Computed values

r²SCAN-D4//ωB97X-D3(BJ) run on gaseous SiF3(NHMe), name: trifluoro(methylamino)silane (remark: not checked against measurements) finished: ionization energy without geometry relaxation = 10.01 eV, IP_ad = 9.36 eV
CCSD(T)//ωB97X-D3(BJ) run on gaseous CO2, name: carbon dioxide finished: ionization energy without geometry relaxation = 13.85 eV, IP_ad = 13.73 eV
B2GP-PLYP-D3(BJ)//ωB97X-D3(BJ) run on gaseous SiHBr2, name: dibromosilyl radical (remark: not checked against measurements) finished: ionization energy without geometry relaxation = 8.62 eV, electron affinity at the fixed neutral geometry = 1.58 eV, adiabatic electron affinity = 2.47 eV, VDE (anion) = 3.17 eV
r²SCAN-D4//ωB97X-D3(BJ) run on gaseous BCl2I, name: dichloroiodoborane (remark: this method's mean absolute error is over its lab check's limit) finished: ionization energy without geometry relaxation = 9.75 eV
r²SCAN-D4//ωB97X-D3(BJ) run on gaseous PtI, name: platinum monoiodide (remark: not checked against measurements; includes a large, rough spin-orbit shift) finished: ionization energy without geometry relaxation = 8.47 eV, adiabatic electron affinity = 2.34 eV
PBE0-D3(BJ)//ωB97X-D3(BJ) run on gaseous Ti(O)H2, name: dihydridooxotitanium (remark: not checked against measurements) finished: ionization energy without geometry relaxation = 10.50 eV, adiabatic ionisation energy to the rearranged cation = 7.05 eV, electron affinity at the fixed neutral geometry = 1.37 eV, adiabatic electron affinity = 1.74 eV, VDE (anion) = 2.07 eV
CCSD(T)//ωB97X-D3(BJ) run on gaseous Os(OH)2, name: dihydroxoosmium (remark: not checked against measurements; a ground state's spin is unsure; not a one-electron transition, so may not be a spectrum's first strong band) finished: ionization energy without geometry relaxation = 8.31 eV
PBE0-D3(BJ)//ωB97X-D3(BJ) run on gaseous [AlI3]2, name: aluminium triiodide dimer finished: ionization energy without geometry relaxation = 8.72 eV
ωB97M-V//ωB97X-D3(BJ) run on gaseous SiCl2(SMe), name: dichloro(methanethiolato)silicon (remark: not checked against measurements) finished: ionization energy without geometry relaxation = 8.18 eV, IP_ad = 7.01 eV, electron affinity at the fixed neutral geometry = 1.69 eV, adiabatic electron affinity = 2.72 eV, VDE (anion) = 3.49 eV
PBE0-D3(BJ)//ωB97X-D3(BJ) run on gaseous IrCp(cod), name: (1,5-cyclooctadiene)(cyclopentadienyl)iridium (remark: not checked against measurements) finished: ionization energy without geometry relaxation = 7.07 eV, IP_ad = 6.65 eV
CCSD(T)//ωB97X-D3(BJ) run on gaseous InEt3, name: triethylindium (remark: not checked against measurements) finished: ionization energy without geometry relaxation = 8.39 eV, IP_ad = 7.48 eV, adiabatic electron affinity = 0.39 eV, VDE (anion) = 1.06 eV
PBE0-D3(BJ)//ωB97X-D3(BJ) run on gaseous YCl3(PH3), name: trichloro(phosphine)yttrium (remark: not checked against measurements) finished: ionization energy without geometry relaxation = 10.43 eV, IP_ad = 9.49 eV, electron affinity at the fixed neutral geometry = 0.41 eV, adiabatic electron affinity = 1.01 eV, VDE (anion) = 1.44 eV